Compound & Space group & Case & Theory & Result \\
\hline
TiAg$_3$ & No. 221 & Hf substituting for Ti, 25% Hf substitution & PW91 & density of states within about 0.4 eV of the Fermi energy 1.125 states/eV per atom; spin polarization P close to the Fermi level 37.55 %; total magnetization of the cell 6.7 Bohr magnetons; largest atomic spin magnetic moment 1.442 Bohr magnetons \\
Si$_4$C$_3$Ge & No. 6 & - & DFT-LDA & density of states within about 0.4 eV of the Fermi energy 0.117 states/eV per atom \\
WMoB & No. 156 & neutral W-on-Mo antisite, supercell of 27 atoms & GGA-PBEsol & density of states within about 0.4 eV of the Fermi energy 0.395 states/eV per atom \\
HfPtSe$_4$ & No. 164 & P substituting for Se (next to 3 Pt), 1 of 16 replaced & r2SCAN+rVV10 & density of states within about 0.4 eV of the Fermi energy 0.192 states/eV per atom \\
Hf$_4$Ti$_3$N$_7$ & No. 166 & P substituting for N (site 3 of 4), 4.76% P substitution & GGA-PBEsol & density of states within about 0.4 eV of the Fermi energy 0.356 states/eV per atom \\
Zr$_2$AlC MAX phase & - & - & LAK & density of states within about 0.4 eV of the Fermi energy 0.312 states/eV per atom \\
TiP-type zirconium monoarsenide & - & neutral Zr vacancy, supercell of 32 atoms & r²SCAN & density of states within about 0.4 eV of the Fermi energy 0.386 states/eV per atom \\
WMo$_7$N$_8$ & No. 25 & P substituting for N (site 3 of 4), 6.25% P substitution & GGA-PBEsol & density of states within about 0.4 eV of the Fermi energy 0.426 states/eV per atom \\
WGeSi & No. 107 & In substituting for Si, 20% In substitution & optB88-vdW & density of states within about 0.4 eV of the Fermi energy 0.278 states/eV per atom \\
SrCuSb & P63/mmc & neutral Cu vacancy, 24-atom cell & r²SCAN & density of states within about 0.4 eV of the Fermi energy 0.133 states/eV per atom \\
Hf$_2$Ti$_2$CN$_3$ & No. 160 & Zr substituting for Hf (next to 6 N), 25% Zr substitution & SCAN & density of states within about 0.4 eV of the Fermi energy 0.329 states/eV per atom \\
PtSSe & - & sheet & optB88-vdW & density of states within about 0.4 eV of the Fermi energy 0.004 states/eV per atom \\